Relaxed structures from a DFT study of N on O's site next to Sc on Hf's site in HfO2 (P21/c)

They can include metastable forms and reference structures, such as a clean host or a free molecule. Learned potentials proposed many of the starting structures, and made any amorphous part.

A periodic cell (Hf47NO95Sc, charge +2), relaxed in r2SCAN:
144
Lattice="-4.2421 10.3633 -5.2226 4.2421 10.3633 5.2226 11.0983 -5.1817 -5.2226" pbc="T T T"
Hf 7.67 7.608 -9.009
O 6.246 6.473 -7.948
O 6.573 3.871 -7.771
O 6.69 9.092 -7.724
O 3.386 6.907 -7.025
O 8.443 1.88 -6.918
Hf 5.041 2.767 -6.752
Hf -0.019 8.008 -6.733
Hf 5.088 8 -6.739
Sc 6.965 5.265 -6.359
Hf 7.301 0.226 -6.303
Hf 2.195 5.401 -6.32
Hf 2.192 10.594 -6.32
Hf 7.314 10.577 -6.31
O 9.088 4.963 -6.245
N 8.695 6.375 -6.225
O 9.05 -0.811 -6.069
O 3.927 4.328 -6.038
O 8.988 9.384 -5.983
O -1.203 9.508 -5.993
O 3.914 9.514 -6.049
O 10.84 -3.843 -5.35
O 5.733 11.715 -5.357
O 5.721 1.323 -5.33
O 10.878 1.32 -5.347
O 0.624 6.524 -5.326
O 5.713 6.548 -5.269
O 11.006 6.555 -5.27
O 0.614 11.697 -5.315
O 10.845 11.702 -5.326
O 6.177 3.824 -5.082
O 1.123 9.045 -5.112
O 6.214 9.065 -5.119
O 8.348 6.451 -4.794
O 8.039 0.874 -4.4
O 2.918 6.045 -4.407
O 8.059 11.248 -4.446
O 2.936 11.25 -4.427
O -2.218 11.232 -4.318
Hf 9.744 -0.195 -4.141
Hf 4.624 4.968 -4.107
Hf 9.863 5.012 -4.097
Hf 9.759 10.147 -4.116
Hf -0.464 10.171 -4.112
Hf 4.638 10.167 -4.143
Hf 9.755 15.311 -4.142
Hf 6.851 2.381 -3.701
Hf 11.993 2.353 -3.7
Hf 1.78 7.583 -3.719
Hf 6.817 7.631 -3.693
Hf 12.038 7.566 -3.671
Hf 1.768 12.743 -3.691
Hf 6.853 12.733 -3.719
Hf 11.971 12.76 -3.688
O 8.559 3.589 -3.515
O 8.614 -1.73 -3.435
O 3.461 3.468 -3.388
O -1.624 8.633 -3.406
O 3.493 8.641 -3.421
O 3.468 13.848 -3.403
O 8.549 13.818 -3.431
O 8.535 8.728 -3.348
O -1.684 13.728 -3.278
O 5.297 1.261 -2.713
O 10.404 1.263 -2.739
O 5.297 6.448 -2.7
O 10.44 6.432 -2.715
O 0.166 6.482 -2.709
O 0.18 11.637 -2.685
O 5.286 11.609 -2.727
O 10.433 11.595 -2.708
O 5.305 16.807 -2.719
O 5.799 -1.252 -2.5
O 5.778 3.926 -2.48
O 10.919 3.927 -2.516
O 0.69 3.959 -2.506
O 0.706 9.123 -2.506
O 5.801 9.083 -2.504
O 10.901 9.087 -2.489
O 0.688 14.294 -2.467
O 5.795 14.285 -2.505
O 7.705 6.748 -1.998
O 2.494 1.716 -1.779
O 7.625 1.748 -1.83
O 12.734 1.697 -1.819
O 2.495 6.896 -1.799
O 12.734 6.926 -1.776
O 7.604 12.042 -1.826
O 2.511 12.088 -1.795
O 2.509 17.272 -1.792
Hf -0.824 7.921 -1.6
Hf -0.887 2.816 -1.541
Hf 4.216 2.794 -1.505
Hf 9.335 2.821 -1.537
Hf 4.217 7.966 -1.503
Hf 9.329 7.992 -1.529
Hf 4.235 13.177 -1.518
Hf -0.774 13.191 -1.429
Hf 1.321 0.207 -1.072
Hf 1.351 5.389 -1.082
Hf 6.436 5.39 -1.09
Hf 11.56 5.403 -1.069
Hf 1.37 10.586 -1.081
Hf 6.427 10.565 -1.074
Hf 1.342 15.79 -1.061
O 8.144 4.286 -0.798
O 13.273 4.307 -0.809
O 8.112 9.419 -0.757
O 3.047 9.476 -0.798
O 3.05 14.685 -0.793
O 3.017 4.26 -0.736
O 4.845 6.483 -0.092
O 9.985 6.524 -0.112
O 4.866 11.684 -0.11
O 0.23 3.838 0.092
O 5.349 3.845 0.14
O 10.465 3.857 0.096
O 0.112 9.018 0.075
O 5.36 9.004 0.112
O 10.48 9.044 0.109
O 0.26 14.239 0.137
O 5.368 14.203 0.105
O 0.246 19.393 0.115
O 2.052 5.999 0.841
O 12.295 6.049 0.818
O 7.214 6.108 0.754
O 7.187 11.245 0.8
O 2.095 11.193 0.852
O 2.061 16.412 0.86
Hf 3.768 4.926 1.134
Hf 8.901 4.971 1.084
Hf 3.803 10.136 1.106
Hf 8.893 10.136 1.098
Hf 3.802 15.336 1.074
Hf 6.002 7.548 1.532
Hf 11.114 7.563 1.523
Hf 6.001 12.731 1.529
O 2.607 8.613 1.789
O 7.703 8.664 1.845
O 2.648 13.81 1.787
O 4.435 6.426 2.51
O 4.438 11.625 2.506
O 4.916 9.108 2.736
Hf 3.35 7.978 3.697

A periodic cell (Hf47NO95Sc, charge +1, net moment 1 μB), relaxed in r2SCAN:
144
Lattice="-4.2421 10.3633 -5.2226 4.2421 10.3633 5.2226 11.0983 -5.1817 -5.2226" pbc="T T T"
Sc 7.607 7.732 -8.957
O 6.187 6.441 -7.885
O 6.664 3.899 -7.734
O 6.628 9.133 -7.708
O 8.773 6.5 -7.457
O 8.48 1.708 -7.036
O 3.363 6.905 -7.02
Hf 5.071 2.792 -6.761
Hf -0.037 8.026 -6.716
Hf 5.082 7.982 -6.742
Hf 7.287 0.218 -6.315
Hf 7.238 5.33 -6.304
Hf 2.19 5.401 -6.315
Hf 2.207 10.587 -6.316
Hf 7.295 10.576 -6.315
O 8.988 -0.875 -6.034
O 3.917 4.304 -6.025
O 8.981 4.252 -6.004
O 8.972 9.362 -6.021
O 3.918 9.506 -6.036
O -1.242 9.584 -5.901
O 10.866 6.536 -5.364
O 10.949 -3.859 -5.344
O 5.719 1.349 -5.329
O 10.841 1.357 -5.332
O 0.621 6.517 -5.332
O 5.724 6.499 -5.315
O 0.611 11.68 -5.31
O 5.744 11.699 -5.342
O 10.848 11.698 -5.341
O 6.241 3.87 -5.118
O 1.146 9.006 -5.115
O 6.221 9.022 -5.108
O 8.144 6.214 -4.623
O 8.039 0.899 -4.424
O 2.929 6.023 -4.404
O 2.945 11.231 -4.418
O 8.069 11.235 -4.445
Hf 9.774 4.983 -4.165
Hf 9.738 -0.193 -4.139
Hf 4.639 4.954 -4.118
Hf 4.663 10.143 -4.133
Hf 9.765 10.128 -4.141
Hf 9.797 15.354 -4.122
Hf -0.338 10.101 -4.048
Hf 6.867 2.386 -3.686
Hf 11.975 2.381 -3.709
Hf 1.78 7.529 -3.694
Hf 6.876 7.559 -3.711
Hf 11.99 7.561 -3.701
Hf 1.807 12.747 -3.707
Hf 6.883 12.735 -3.715
Hf 11.994 12.725 -3.701
N -2.169 11.258 -3.558
O 8.587 -1.72 -3.42
O 3.476 3.432 -3.4
O 8.553 3.543 -3.393
O -1.6 8.609 -3.42
O 3.491 8.628 -3.43
O 8.566 8.682 -3.379
O -1.631 13.827 -3.406
O 3.503 13.839 -3.413
O 8.603 13.83 -3.432
O 5.298 1.265 -2.71
O 10.405 1.277 -2.731
O 0.194 6.428 -2.718
O 5.31 6.435 -2.727
O 10.422 6.441 -2.739
O 0.292 11.619 -2.715
O 5.311 11.623 -2.732
O 10.409 11.604 -2.732
O 5.281 16.828 -2.713
O 5.783 -1.247 -2.492
O 0.683 3.916 -2.505
O 5.78 3.924 -2.494
O 10.913 3.93 -2.504
O 0.707 9.094 -2.486
O 5.799 9.103 -2.496
O 10.901 9.096 -2.506
O 0.7 14.288 -2.487
O 5.818 14.301 -2.506
O 7.654 6.837 -1.865
O 7.623 1.728 -1.813
O 12.735 1.694 -1.816
O 2.51 6.903 -1.803
O 12.741 6.9 -1.808
O 2.54 12.101 -1.791
O 7.621 12.064 -1.82
O 2.489 17.312 -1.776
O 2.46 1.719 -1.71
Hf -0.81 13.204 -1.567
Hf -0.894 2.823 -1.521
Hf 4.206 2.791 -1.499
Hf 9.341 2.828 -1.525
Hf -0.908 7.977 -1.514
Hf 4.232 7.978 -1.528
Hf 9.333 7.986 -1.526
Hf 4.247 13.177 -1.521
Hf 1.249 0.16 -1.172
Hf 1.314 5.4 -1.089
Hf 6.439 5.389 -1.088
Hf 11.567 5.4 -1.092
Hf 1.356 10.596 -1.082
Hf 6.436 10.572 -1.083
Hf 1.347 15.779 -1.082
O 3.041 4.32 -0.812
O 8.15 4.299 -0.777
O 13.299 4.322 -0.807
O 3.058 9.494 -0.819
O 8.134 9.457 -0.771
O 3.065 14.694 -0.817
O 4.878 6.51 -0.12
O 9.998 6.514 -0.114
O 4.874 11.693 -0.116
O 5.355 3.839 0.118
O 0.183 3.913 0.067
O 10.484 3.851 0.106
O 5.359 9.019 0.115
O 10.461 9.035 0.118
O 0.235 9.054 0.109
O 0.249 14.223 0.095
O 5.368 14.202 0.116
O 0.278 19.409 0.115
O 2.057 6.055 0.801
O 7.203 6.08 0.801
O 12.32 6.067 0.807
O 2.067 11.231 0.808
O 7.175 11.236 0.822
O 2.066 16.402 0.812
Hf 3.765 4.961 1.08
Hf 8.918 4.976 1.09
Hf 3.777 10.138 1.066
Hf 8.895 10.152 1.099
Hf 3.795 15.327 1.087
Hf 6.008 7.547 1.516
Hf 11.112 7.56 1.524
Hf 5.996 12.738 1.532
O 2.606 8.633 1.798
O 2.613 13.822 1.803
O 7.685 8.695 1.87
O 4.442 6.435 2.491
O 4.422 11.607 2.477
O 4.904 9.105 2.708
Hf 3.328 7.969 3.696

A periodic cell (Hf47NO95Sc, charge -2), relaxed in r2SCAN:
144
Lattice="-4.2421 10.3633 -5.2226 4.2421 10.3633 5.2226 11.0983 -5.1817 -5.2226" pbc="T T T"
Hf 7.747 7.552 -8.927
O 6.153 6.516 -7.967
N 6.641 3.958 -7.738
O 6.668 9.129 -7.726
O 8.509 1.701 -6.991
O 3.362 6.919 -7.01
O 8.487 6.9 -7.038
Hf 5.152 2.838 -6.79
Hf -0.016 7.991 -6.748
Hf 5.103 7.986 -6.75
Hf 7.283 5.362 -6.359
Hf 7.31 0.237 -6.329
Hf 2.202 5.39 -6.304
Hf 2.194 10.582 -6.306
Hf 7.316 10.583 -6.312
O -1.176 9.514 -6.052
O 9.033 -0.877 -6.029
O 3.907 4.313 -6.022
O 9.049 4.33 -6.028
O 3.919 9.509 -6.037
O 9.022 9.488 -6.038
O 10.803 11.674 -5.361
O 10.863 -3.839 -5.339
O 5.75 1.341 -5.32
O 10.86 1.333 -5.332
O 0.624 6.521 -5.336
O 5.728 6.511 -5.341
O 10.852 6.515 -5.331
O 0.631 11.71 -5.334
O 5.73 11.691 -5.34
O 6.228 3.852 -5.073
O 1.124 9.028 -5.111
O 6.23 9.02 -5.115
O 8.046 0.859 -4.398
O 2.93 6.044 -4.403
O 8.049 6.039 -4.383
O -2.17 11.23 -4.42
O 2.927 11.219 -4.398
O 8.038 11.214 -4.412
Hf 9.769 -0.214 -4.136
Hf 4.659 4.961 -4.14
Hf 9.763 4.965 -4.136
Hf -0.463 10.13 -4.128
Hf 4.659 10.144 -4.138
Hf 9.796 10.172 -4.127
Hf 9.824 15.289 -4.101
Hf 6.869 2.371 -3.7
Hf 11.987 2.378 -3.7
Hf 6.891 7.548 -3.709
Hf 11.985 7.549 -3.696
Hf 1.756 7.555 -3.696
Hf 1.752 12.738 -3.691
Hf 6.873 12.728 -3.692
Sc 11.967 12.798 -3.656
O 8.588 -1.713 -3.418
O 8.598 3.446 -3.423
O 3.479 3.457 -3.417
O -1.578 8.628 -3.424
O 3.492 8.627 -3.431
O 8.607 8.638 -3.422
O -1.626 13.824 -3.425
O 3.48 13.811 -3.431
O 8.532 13.835 -3.439
O 5.296 1.258 -2.719
O 10.407 1.266 -2.727
O 0.204 6.43 -2.722
O 5.309 6.439 -2.727
O 10.418 6.434 -2.718
O 0.185 11.612 -2.72
O 5.274 11.615 -2.724
O 10.375 11.571 -2.69
O 5.301 16.8 -2.726
O 5.793 -1.248 -2.498
O 0.681 3.921 -2.488
O 5.788 3.926 -2.485
O 10.907 3.925 -2.495
O 0.719 9.107 -2.494
O 5.801 9.114 -2.505
O 10.93 9.086 -2.496
O 0.676 14.29 -2.49
O 5.778 14.291 -2.496
O 2.495 1.735 -1.798
O 7.605 1.734 -1.788
O 12.721 1.725 -1.805
O 2.51 6.907 -1.796
O 7.608 6.921 -1.787
O 12.735 6.895 -1.798
O 2.491 12.094 -1.791
O 7.596 12.085 -1.815
O 2.502 17.282 -1.803
Hf -0.888 2.806 -1.518
Hf 4.215 2.808 -1.518
Hf 9.337 2.808 -1.524
Hf -0.919 7.989 -1.542
Hf 4.233 7.992 -1.531
Hf 9.345 7.992 -1.525
Hf -0.901 13.171 -1.52
Hf 4.219 13.172 -1.52
Hf 1.316 0.2 -1.087
Hf 1.323 5.402 -1.087
Hf 6.438 5.401 -1.091
Hf 11.569 5.391 -1.067
Hf 1.32 10.573 -1.086
Hf 6.45 10.594 -1.097
Hf 1.319 15.788 -1.052
O 3.051 4.323 -0.807
O 8.156 4.322 -0.819
O 13.253 4.286 -0.806
O 3.058 9.504 -0.822
O 8.167 9.505 -0.815
O 3.048 14.681 -0.826
O 4.868 6.518 -0.118
O 9.971 6.512 -0.112
O 4.867 11.699 -0.112
O 0.247 19.406 0.037
O 10.451 3.84 0.111
O 0.252 3.853 0.115
O 5.359 3.853 0.122
O 0.254 9.03 0.116
O 5.363 9.023 0.101
O 10.471 9.021 0.112
O 0.243 14.199 0.117
O 5.354 14.21 0.114
O 2.069 6.049 0.814
O 7.174 6.038 0.814
O 12.287 6.045 0.823
O 2.066 11.217 0.814
O 7.176 11.227 0.815
O 2.052 16.38 0.808
Hf 3.792 4.967 1.098
Hf 8.9 4.963 1.089
Hf 3.792 10.14 1.082
Hf 8.91 10.152 1.081
Hf 3.748 15.346 1.082
Hf 11.126 7.545 1.521
Hf 6.006 7.558 1.519
Hf 5.998 12.742 1.526
O 2.616 8.636 1.794
O 7.736 8.632 1.787
O 2.622 13.794 1.795
O 4.438 6.444 2.49
O 4.432 11.61 2.496
O 4.936 9.105 2.694
Hf 3.364 7.988 3.712
